DFT results

compound  case  theory  remark  result
the reaction TiBr4* → TiBr3* + Br* on Al-terminated γ-TiAl(110) precovered with 8.8 H per nm²  1.37 nm² cell  harmonic transition-state theory on rev-vdW-DF2  this method missed its lab check on clean surfaces' barriers; may be too fast, as any rise to the separated fragments isn't counted  log10 of the forward rate constant in s⁻¹ (200 °C) 8.5; log10 of the forward rate constant in s⁻¹ (300 °C) 9.3; log10 of the forward rate constant in s⁻¹ (400 °C) 9.8; log10 of the reaction probability per collision from the gas (300 °C, if the layer doesn't block it) 0.0
reaction of adsorbed Al(CH$_{3}$)$_{3}$Br with adsorbed ZrBr$_{3}$ to adsorbed Al(CH$_{3}$)$_{2}$Br and adsorbed Zr(CH$_{3}$)Br$_{3}$ on Al-terminated D0₂₃-ZrAl$_{3}$(110)  -  harmonic transition-state theory on RPBE//rev-vdW-DF2  the saddle is only one stage's, and another may be higher; DFT didn't follow the whole path  log10 of the forward rate constant in s⁻¹ (200 °C, per site at unit coverages) 6.3; log10 of the forward rate constant in s⁻¹ (300 °C, per site at unit coverages) 7.1; log10 of the forward rate constant in s⁻¹ (400 °C, per site at unit coverages) 7.7; log10 of the backward rate constant in s⁻¹ (300 °C, per site at unit coverages) 4.4
reaction Ta((CH3)3CN)(N(CH3)2)2(NH)* → Ta((CH3)3CN)(N(CH3)2)(NH)* + N(CH3)2* on N-terminated ε-TaN(10-11)  -  harmonic transition-state theory on optB88-vdW//rev-vdW-DF2  the same calculation in rev-vdW-DF2 missed its lab check on barriers  log10 of the forward rate constant in s⁻¹ (200 °C) 6.8; log10 of the forward rate constant in s⁻¹ (300 °C) 7.7; log10 of the forward rate constant in s⁻¹ (400 °C) 8.3; log10 of the backward rate constant in s⁻¹ (300 °C, per site at unit coverages) -5.1
reaction Ti(N(CH3)2)3(Cp)* + H* → Ti(N(CH3)2)3* + CpH* on Si-terminated C49-TiSi2(021) (axes a < c < b)  -  harmonic transition-state theory on RPBE//rev-vdW-DF2  the path may rise further; only an estimate, as no saddle converged  log10 of the forward rate constant in s⁻¹ (200 °C, per site at unit coverages) -6.0; log10 of the forward rate constant in s⁻¹ (300 °C, per site at unit coverages) -2.4; log10 of the forward rate constant in s⁻¹ (400 °C, per site at unit coverages) 0.1; log10 of the backward rate constant in s⁻¹ (300 °C, per site at unit coverages) -1.7
reaction IrCl(CO)3* → IrCl(CO)2* + CO* on Si-terminated IrSi(011) (axes b < a < c) precovered with 19.1 Ir per nm²  lateral cell area: 1.57 nm²  harmonic transition-state theory on r2SCAN+rVV10//rev-vdW-DF2  the same calculation in rev-vdW-DF2 missed its lab check on clean surfaces' barriers; an adsorbed state may be short-lived; it may split as it lands; may be too fast, as any rise to the separated fragments isn't counted  log10 of the forward rate constant in s⁻¹ (200 °C) 12.7; log10 of the forward rate constant in s⁻¹ (300 °C) 12.7; log10 of the forward rate constant in s⁻¹ (400 °C) 12.7
reaction Ru(Me-amd)2(CO)2* → Ru(Me-amd)(CO)2* + Me-amd* on Ru(10-15) precovered with 5.9 CO per nm²  1.69 nm² cell, Me-amd: N,N'-dimethylacetamidinate  harmonic transition-state theory on optB88-vdW//rev-vdW-DF2  the same calculation in rev-vdW-DF2 missed its lab check on clean surfaces' barriers; may be too fast, as any rise to the separated fragments isn't counted  log10 of the forward rate constant in s⁻¹ (200 °C) 11.2; log10 of the forward rate constant in s⁻¹ (300 °C) 11.5; log10 of the forward rate constant in s⁻¹ (400 °C) 11.8
dissociation of surface-bound SiCl$_{3}$OC(CH$_{3}$)(CHC(CH$_{3}$)(O)) into surface-bound acetylacetonate (acac) and SiCl$_{3}$ on Ni/Si-terminated NiSi(010) (axes b < a < c)  acac: acetylacetonate  harmonic transition-state theory on optB88-vdW//rev-vdW-DF2  the same calculation in rev-vdW-DF2 missed its lab check on barriers; a lower, chelated state may have been missed; the path may rise further; only an estimate, as no saddle converged  log10 of the forward rate constant in s⁻¹ (200 °C) 7.9; log10 of the forward rate constant in s⁻¹ (300 °C) 8.8; log10 of the forward rate constant in s⁻¹ (400 °C) 9.4
reaction Ni(EtCp)2* + H* → Ni(EtCp)* + EtCpH* on Al-terminated NiAl(100)  EtCpH: 1-ethylcyclopentadiene  harmonic transition-state theory on rev-vdW-DF2  this method missed its lab check on barriers; the path may rise further; only an estimate, as no saddle converged  log10 of the forward rate constant in s⁻¹ (200 °C, per site at unit coverages) 1.1; log10 of the forward rate constant in s⁻¹ (300 °C, per site at unit coverages) 3.3; log10 of the forward rate constant in s⁻¹ (400 °C, per site at unit coverages) 4.9; log10 of the backward rate constant in s⁻¹ (300 °C, per site at unit coverages) -24.4
the reaction Ni(CH2CHCH2)(Cp)* → Ni(CH2CHCH)(Cp)* + H* on Si-terminated NiSi2(111) precovered with 7.8 Cl per nm²  1.15 nm² cell  harmonic transition-state theory on rev-vdW-DF2  this method missed its lab check on clean surfaces' barriers; the surface itself rearranges; the layer rearranges into a higher form than its reference, and a lower one may exist; may be too fast, as any rise to the separated fragments isn't counted  log10 of the forward rate constant in s⁻¹ (200 °C) -10.2; log10 of the forward rate constant in s⁻¹ (300 °C) -6.4; log10 of the forward rate constant in s⁻¹ (400 °C) -3.7; log10 of the reaction probability per collision from the gas (300 °C, if the layer doesn't block it) -18.0
reaction Pt(Cp)* → Pt* + (Cp)* on Pt(111)  -  harmonic transition-state theory on optB88-vdW//rev-vdW-DF2  the same calculation in rev-vdW-DF2 missed its lab check on barriers  log10 of the forward rate constant in s⁻¹ (200 °C) 5.3; log10 of the forward rate constant in s⁻¹ (300 °C) 6.3; log10 of the forward rate constant in s⁻¹ (400 °C) 7.0; log10 of the backward rate constant in s⁻¹ (300 °C, per site at unit coverages) 8.9
H-transfer step from adsorbed CH$_{3}$CHCH$_{2}$ to the Rh(100) surface, CH$_{3}$CHCH$_{2}$* → CH$_{2}$CHCH$_{2}$* + H*  -  harmonic transition-state theory on rev-vdW-DF2  this method missed its lab check on barriers  log10 of the forward rate constant in s⁻¹ (200 °C) 11.1; log10 of the forward rate constant in s⁻¹ (300 °C) 11.4; log10 of the forward rate constant in s⁻¹ (400 °C) 11.6; log10 of the backward rate constant in s⁻¹ (300 °C, per site at unit coverages) 6.8; log10 of the reaction probability per collision from the gas (300 °C) 0.0
H elimination from adsorbed Si$_{2}$H$_{6}$ to adsorbed SiH$_{3}$SiH$_{2}$ on Si-terminated CoSi$_{2}$(111) carrying 2.7 Cp/nm²  lateral cell area: 1.49 nm²  harmonic transition-state theory on rev-vdW-DF2  this method missed its lab check on clean surfaces' barriers; the barrier may be far too high, as the path may not begin at the reactant's lowest pose; the layer rearranges into a higher form than its reference, and a lower one may exist; the search may have missed a lower arrangement of the layer; DFT didn't follow the whole path  log10 of the forward rate constant in s⁻¹ (200 °C) 4.2; log10 of the forward rate constant in s⁻¹ (300 °C) 5.5; log10 of the forward rate constant in s⁻¹ (400 °C) 6.4; log10 of the reaction probability per collision from the gas (300 °C, if the layer doesn't block it) -6.7